Calculated properties

[DFT (r2SCAN)] Nb9Ta2 (C2/m, #12): interband ε2 (0.5 eV) = 29, interband ε2 (0.75 eV) = 10, interband ε2 (1 eV) = 8.7, interband ε2 (1.25 eV) = 11, interband ε2 (1.5 eV) = 12, interband ε2 (2 eV) = 15
[DFT (r2SCAN)] Ga4PtPd3Y2 (P-4m2, #115): interband ε2 (3 eV) = 6.7, interband ε2 (5 eV) = 6.6
[DFT (r2SCAN)] Ba2AgAu3Al4 (P-4m2): interband ε2 (0.5 eV) = 90, interband ε2 (0.75 eV) = 48, interband ε2 (1 eV) = 34, interband ε2 (1.25 eV) = 29, interband ε2 (1.5 eV) = 24, interband ε2 (2 eV) = 16
[DFT (r2SCAN)] Y4S3 (C2/m, #12): interband ε2 (0.5 eV) = 44, interband ε2 (0.75 eV) = 39, interband ε2 (1 eV) = 28, interband ε2 (1.25 eV) = 25, interband ε2 (1.5 eV) = 25, interband ε2 (2 eV) = 13
[DFT (r2SCAN)] PdCu2Ge (Fmmm, #69): interband ε2 (3 eV) = 9.7, interband ε2 (5 eV) = 7.7
[DFT (r2SCAN)] delta-NbN: interband ε2 (3 eV) = 1.8, interband ε2 (5 eV) = 4.9
[DFT (r2SCAN)] Hf3CuZn12 (P4/mmm): interband ε2 (3 eV) = 12, interband ε2 (5 eV) = 11
[DFT (r2SCAN)] AlAu5Sr (I-4m2, #119): interband ε2 (3 eV) = 7.8, interband ε2 (5 eV) = 5.3
[DFT (r2SCAN)] Au3Sb (Cmcm, #63): interband ε2 (3 eV) = 13, interband ε2 (5 eV) = 5.5
[DFT (r2SCAN)] Co2HfSiB (I4mm, #107): interband ε2 (0.5 eV) = 51, interband ε2 (0.75 eV) = 35, interband ε2 (1 eV) = 25, interband ε2 (1.25 eV) = 25, interband ε2 (1.5 eV) = 26, interband ε2 (2 eV) = 19
[DFT (r2SCAN)] LaNi3Rh2 (Cmmm): interband ε2 (3 eV) = 13, interband ε2 (5 eV) = 6.5
[DFT (r2SCAN)] RuMnBaAs2 (I-4m2, #119): interband ε2 (3 eV) = 9.5, interband ε2 (5 eV) = 7.6
[r2SCAN+rVV10] Bi4Ag3CaSr2 (P-4m2, #115): interband ε2 (3 eV) = 14, interband ε2 (5 eV) = 5.4
[r2SCAN+rVV10] Bi3Sc4Se (Cmmm, #65): interband ε2 (0.5 eV) = 7.4, interband ε2 (0.75 eV) = 9.6, interband ε2 (1 eV) = 11, interband ε2 (1.25 eV) = 12, interband ε2 (1.5 eV) = 13, interband ε2 (2 eV) = 13
[DFT (r2SCAN)] Ga3AgCa3Si2 (P-62m, #189): interband ε2 (0.5 eV) = 8.1, interband ε2 (0.75 eV) = 12, interband ε2 (1 eV) = 26, interband ε2 (1.25 eV) = 42, interband ε2 (1.5 eV) = 29, interband ε2 (2 eV) = 36
[DFT (r2SCAN)] AlAg2 (P2_1/m, #11): interband ε2 (0.5 eV) = 73, interband ε2 (0.75 eV) = 48, interband ε2 (1 eV) = 40, interband ε2 (1.25 eV) = 30, interband ε2 (1.5 eV) = 21, interband ε2 (2 eV) = 19
[DFT (r2SCAN)] AlNi5As2 (Immm, #71): interband ε2 (3 eV) = 9.7, interband ε2 (5 eV) = 9.4
[r2SCAN+rVV10] CuY4Te3 (Cmmm, #65): interband ε2 (3 eV) = 8.6, interband ε2 (5 eV) = 10
[DFT (r2SCAN)] Zr2Co3Ge (R-3m): interband ε2 (0.5 eV) = 70, interband ε2 (0.75 eV) = 46, interband ε2 (1 eV) = 39, interband ε2 (1.25 eV) = 39, interband ε2 (1.5 eV) = 35, interband ε2 (2 eV) = 22
[DFT (r2SCAN)] AlPt4Y (Cmmm, #65): interband ε2 (3 eV) = 9.7, interband ε2 (5 eV) = 7.7
[DFT (r2SCAN)] Ga3InPt4La2 (P-4m2, #115): interband ε2 (0.5 eV) = 85, interband ε2 (0.75 eV) = 58, interband ε2 (1 eV) = 37, interband ε2 (1.25 eV) = 17, interband ε2 (1.5 eV) = 15, interband ε2 (2 eV) = 13
[DFT (r2SCAN)] Pd9PtIn2 (P4/mmm): interband ε2 (0.5 eV) = 116, interband ε2 (0.75 eV) = 75, interband ε2 (1 eV) = 61, interband ε2 (1.25 eV) = 38, interband ε2 (1.5 eV) = 28, interband ε2 (2 eV) = 17
[DFT (r2SCAN)] Pd2Ge (I4/mmm, #139): interband ε2 (3 eV) = 9.1, interband ε2 (5 eV) = 5.9
[DFT (r2SCAN)] CaRh6Bi4 (P-6m2): interband ε2 (0.5 eV) = 43, interband ε2 (0.75 eV) = 29, interband ε2 (1 eV) = 32, interband ε2 (1.25 eV) = 29, interband ε2 (1.5 eV) = 25, interband ε2 (2 eV) = 22